First-principles data

dimolybdenum carbide (Mo$_2$C) (Pbcn), neutral $\mathrm{v_{Mo}}$, Mo chemical potential set to that of the pure element | PBEsol on rescaled r2SCAN geometries (remark: not checked against measurements) | E$_f$: 2.9 eV
tantalum hemicarbide (Ta$_2$C) (P-3m1), neutral $\mathrm{v_{C}}$, C chemical potential set to that of the pure element | RPBE on rescaled r2SCAN geometries (remark: not checked against measurements) | E$_f$: 3.3 eV
Ta$_2$AlC (P6$_3$/mmc), neutral $\mathrm{v_{Al}}$, Al chemical potential set to that of the pure element | DFT-r2SCAN (remark: not checked against measurements) | E$_f$: 2.9 eV